- pseudomorphic Si0.5Ge0.5(001)-2×1 on the Si lattice (−2.0% strain), with co-adsorbed H on sites surrounding the reaction site, reaction Ge2H6(g) → GeH3* + GeH3* (dissociative adsorption) at the two atoms of one dimer (bare Ge and bare Ge), periodic surface cell, 2.36 nm²: HSE06-D3(BJ)//r²SCAN+rVV10 (remark: not checked against measurements; one random arrangement of the alloy) adsorption energy before reaction (negative if bound) -0.70 eV, reaction energy (from the separated reactants to the product, at the best site found) -2.36 eV
- amorphous mixed oxide of indium, gallium and zinc in the atomic proportions 2:3:1, O atom (bonded to 3 Ga and 1 Zn; 3.66 Å from the defect) at interstitial H (charge -1; as a hydroxyl; nearest metals Zn at 2.5 Å, Ga at 2.6 Å, In at 2.8 Å, In at 2.9 Å and In at 3.0 Å): DFT-r2SCAN (remark: such values missed their lab check; a learned potential made the glass; metals trap two of the electrons, and in HSE06 such forms are almost never as stable as charge +1; includes a lasting rearrangement of the glass) quadrupole coupling C_Q of ¹⁷O -2.27 MHz, field-gradient asymmetry η 0.41
- Al3Lu (space group Pm-3m), Lu vacancy: RPBE + transition-state theory with r²SCAN vibrations (remark: the same calculation in r2SCAN missed its lab check on diffusion in compounds; a lower path may exist) log10 of the defect's own diffusion coefficient in cm²/s at 300 °C -26.3
- one N atom replacing one O atom in amorphous In-Zn oxide (In:Zn atomic ratio 1:3), site: O, original first shell: 3 Zn at 1.95/2.00/2.03 Å + 1 In at 2.05 Å: DFT-r2SCAN (remark: a learned potential made the glass; not checked against measurements, and a related check on crystals missed; one site in one model) transition level above valence band (+1/-1) 0.30 eV
- FeB-type HfSi, grain-boundary-free, perfectly rough surfaces (p = 0), orientationally averaged: RPBE + a Boltzmann size-effect model (remark: not checked against measurements; its bulk resistivity comes from a calculation that missed its lab check) thin-film resistivity at 295 K (5 nm thick) 49.2 μΩ cm, thin-film resistivity at 295 K (10 nm thick) 35.5 μΩ cm, thin-film resistivity at 295 K (20 nm thick) 27.9 μΩ cm, thin-film resistivity at 295 K (50 nm thick) 23.2 μΩ cm
- isolated system of one neutral magnesium atom and one neutral argon atom, lowest potential curve found, separated-atom asymptote set to zero: scalar-relativistic MP2 (remark: not checked against measurements) interaction energy (0.9 Å apart) 94.58 eV, interaction energy (1 Å apart) 67.83 eV, interaction energy (1.1 Å apart) 48.42 eV, interaction energy (1.2 Å apart) 33.87 eV, interaction energy (1.3 Å apart) 23.34 eV, interaction energy (1.4 Å apart) 16.01 eV
- GaP, Zn_Ga-O_P pair, total magnetization (μB): 1 for q = -1, 0 for q = -2: DD-r²SCAN (remark: one charge is never the lowest (negative U); the pair isn't bound at some charges) mass-weighted displacement ΔQ between the charge states (-1/-2) 9.17 amu^½ Å, largest displacement of an atom between the charge states (-1/-2) 0.90 Å
- amorphous In-Ga-Zn oxide (In:Ga:Zn = 2:1:2), O atom (neighbours Ga at 1.86 Å (which has 4 O), Zn at 2.11 Å (4 O), Zn at 2.30 Å (5 O), In at 2.39 Å (6 O); 2.46 Å from the defect) at interstitial H (charge 0; as H on metal; nearest metals Zn at 1.7 Å, Ga at 2.0 Å, In at 2.9 Å, In at 3.0 Å and Ga at 3.2 Å): DFT-r2SCAN (remark: a learned potential made the glass; the structure isn't a minimum in HSE06; this form is never the stable one in HSE06) isotropic ¹⁷O hyperfine coupling -38.8 MHz, principal ¹⁷O hyperfine value (smallest in size) -12.0 MHz, principal ¹⁷O hyperfine value (middle in size) -12.6 MHz, principal ¹⁷O hyperfine value (largest in size) -91.8 MHz
- dissociation of gaseous LiH into Li and H atoms: B2GP-PLYP-D3(BJ)//ωB97X-D3(BJ) (remark: not checked against measurements) bond dissociation energy at 0 K 2.26 eV
- reaction Ru(C6H6)(tmm)(g) + H2(g) → Ru(s) + C6H6(g) + 2 C2H4(g), tmm: trimethylenemethane: CCSD(T) with measured sublimation enthalpies reaction enthalpy at 298 K -0.99 eV
- Cl-covered Si(001)-2×1, neutral N atom on Si's site, 2.36 nm² cell: r²SCAN+rVV10 (remark: this method missed its lab check; includes a rearrangement of the surface; the dopant has lost some of that site's bonds) segregation energy from the ninth atomic layer to the top atomic layer (negative if favourable) -0.78 eV, segregation energy from the ninth atomic layer to the second atomic layer (negative if favourable) -0.85 eV
- Zr3Rh5 (space group Cmcm), structure optimized with r2SCAN, axes chosen so that a > c > b: r²SCAN + spin-orbit coupling + Boltzmann transport with a constant mean free path (remark: not checked against measurements) transverse orbital magnetoresistance Δρ/ρ (averaged over three axes, with field times mean free path at 100 T nm) 2.3 %, transverse orbital magnetoresistance Δρ/ρ (averaged over three axes, with field times mean free path at 1000 T nm) 47 %, longitudinal orbital magnetoresistance Δρ/ρ (averaged over three axes, with field times mean free path at 100 T nm) 0.65 %, longitudinal orbital magnetoresistance Δρ/ρ (averaged over three axes, with field times mean free path at 1000 T nm) 15 %